DFT results

r²SCAN predicts that tetragonal Ag1 Hf1 Pd1 (I4mm, tetragonal) ([110] axis strained uniaxially by +0.5%) has a mean transverse strain ε_trans of -0.123 %.

r²SCAN gives trigonal As2 In3 Sb1 (P-3m1, trigonal) ([0001] axis strained uniaxially by -1.2%) a mean transverse strain ε_trans of 0.401 %.